{"formula": "W3MoS7Se", "sg": "Pm", "case": "sheet, 1 layer", "xc": "r²SCAN+D3(BJ)", "remark": "doubtful", "E_vac − E_CBM [eV]": 3.9}
{"formula": "Cs2MnF2Cl4", "sg": "I4/mmm", "case": "(100) surface plane, 3.4 Å thick film", "xc": "HISS", "E_vac − E_CBM [eV]": 5.2}
{"formula": "Al2SbBi", "case": "thin (110)-oriented layer, ≈9-Å-thick layer", "xc": "HISS", "E_vac − E_CBM [eV]": 3.9}
{"formula": "PbF3", "case": "thin (001)-oriented layer, thickness of about 9 Å, with substitution of the outermost F by Cl", "xc": "DFT-r2SCAN", "E_vac − E_CBM [eV]": 5.4}
{"formula": "Sr2Ca2Bi2S", "sg": "I4/mmm", "case": "(100) surface plane, 10.3 Å thick film", "xc": "WC", "E_vac − E_CBM [eV]": 2.1}
{"formula": "InMnVF6", "sg": "P312", "case": "(11-20) surface plane, 5.5 Å thick film", "xc": "DFT-HSE06", "E_vac − E_CBM [eV]": 2.5}
{"formula": "ZrSnS3Se", "sg": "Pmn21", "case": "2D sheet, number of layers: 2", "xc": "DFT (LDA)", "remark": "doubtful", "E_vac − E_CBM [eV]": 6.4}
{"formula": "AgCd2GaO4", "sg": "I-42m", "case": "(100) surface plane, 12.8 Å thick film", "xc": "DFT-PBEsol", "E_vac − E_CBM [eV]": 6.6}
{"formula": "B2NP", "sg": "Pmn21", "case": "(100) surface, 7.2 Å film", "xc": "MS0", "E_vac − E_CBM [eV]": 3.8}
{"formula": "WSTe", "sg": "R3m", "case": "2D sheet, number of layers: 4", "xc": "r²SCAN+D3(BJ)", "remark": "doubtful", "E_vac − E_CBM [eV]": 3.1}
{"formula": "AgTlI2", "sg": "I4/mcm", "case": "(100) surface, 8.2 Å film", "xc": "DFT-HSE06", "E_vac − E_CBM [eV]": 4.0}
{"formula": "BeZnTe2", "case": "thin (010)-oriented layer, ~8 Å thick ({11-20} of the parent hexagonal lattice), outermost Te replaced by Se", "xc": "mBEEF", "E_vac − E_CBM [eV]": 3.2}
{"formula": "RbBS3", "sg": "P21/c", "case": "(001) surface plane, 11.2 Å thick film", "xc": "DFT-PBEsol", "E_vac − E_CBM [eV]": 2.7}
{"formula": "Mg3ZnO4", "sg": "Imm2", "case": "(100) surface, 7.0 Å film", "xc": "mBEEF", "E_vac − E_CBM [eV]": 2.6}
{"formula": "Cd2Zn2Se3Te", "sg": "R3m", "case": "(11-20) surface, 6.3 Å film", "xc": "DFT-PBEsol", "E_vac − E_CBM [eV]": 4.0}
{"formula": "Pb4SSe2Te", "sg": "R3m", "case": "(11-20) surface plane, 8.7 Å thick film", "xc": "DFT-PBEsol", "E_vac − E_CBM [eV]": 3.7}
{"formula": "LiLa2O3H", "sg": "Immm", "case": "(010) surface plane, 5.6 Å thick film", "xc": "DFT-HSE06", "E_vac − E_CBM [eV]": 1.5}
{"formula": "Na3LaCl6", "sg": "R-3", "case": "(11-20) surface plane, 10.5 Å thick film", "xc": "DFT-PBEsol", "E_vac − E_CBM [eV]": 3.1}
{"formula": "SbAsO3", "sg": "P21/c", "case": "2D sheet, number of layers: 2", "xc": "HSE06+D3", "E_vac − E_CBM [eV]": 1.7}
{"formula": "Cs2PbF6", "sg": "P-3m1", "case": "(11-20) surface, 6.4 Å film", "xc": "DFT-PBEsol", "E_vac − E_CBM [eV]": 4.1}
{"formula": "InGeTe3", "sg": "R-3", "case": "2D sheet, 1L nanosheet", "xc": "DFT (LDA)", "E_vac − E_CBM [eV]": 4.6}
{"formula": "Fe2Nb2O7", "sg": "C2/m", "case": "(110) surface plane, 10.0 Å thick film", "xc": "MVS", "E_vac − E_CBM [eV]": 3.9}
{"formula": "InAl2P2As", "case": "thin (100)-oriented layer, ca. 8 Å thick, in the ordered crystal's own setting, outermost As sites occupied by Sb", "xc": "DFT-r2SCAN", "E_vac − E_CBM [eV]": 4.1}
{"formula": "MgSc2SnO6", "sg": "P-3m1", "case": "(10-10) surface plane, 11.6 Å thick film", "xc": "HSEsol", "E_vac − E_CBM [eV]": 3.4}